formula; space group; system; method; remark; result
Mn5CuGa4; P4/mmm; -; PBEsol; -; "volumetric mass density 8.194 g/cm3; average nearest-neighbor distance 2.528 Å; cell length a 2.998 Å; length of lattice vector c 13.92 Å; Mn-site bond distance averaged over the first neighbor shell 2.627 Å"
K2AgAuO2; C2/m, No. 12; -; r2SCAN; -; "volumetric mass density 4.432 g/cm3; average nearest-neighbor distance 2.235 Å; cell length a 10.96 Å; unit cell dimension b 5.067 Å; length of lattice vector c 5.748 Å; lattice parameter β (conventional cell) 103.1 deg"
BaCaRh2O8; C2; -; SOGGA; -; "near-Fermi-level density of states (DOS, window half-width ≈ 0.4 eV) 0.600 states/eV per atom; DOS spin polarization near E_F 29.57 %; highest spin magnetic moment among all atomic sites 0.543 μB"
Ta3W2Mo3; Pmmm; -; EAM (force field); without LO-TO splitting; highest optical phonon frequency at Γ 239 cm⁻¹
CsScCdCl6; P312; -; MS2; doubtful: it includes the strain energy of another functional's geometry; formation energy from the elements -1.94 eV per atom
Mn3FeV2Al2; Fmmm, No. 69; -; PBEsol; doubtful; compression modulus 210 GPa
Zn2HgS2Te; Cm, No. 8; -; PBEsol; without LO-TO splitting; highest optical phonon frequency at Γ 315 cm⁻¹
YLuSb; P4/nmm, No. 129; on the lattice of YScSb; PBEsol; -; "near-Fermi-level density of states (DOS, window half-width ≈ 0.2 eV) 0.695 states/eV per atom; Voigt–Reuss–Hill shear modulus 46.31 GPa; Young's modulus (Voigt–Reuss–Hill average) 118.5 GPa; elastic constant C11 130.5 GPa; elastic constant C12 74.22 GPa; elastic constant C13 51.57 GPa"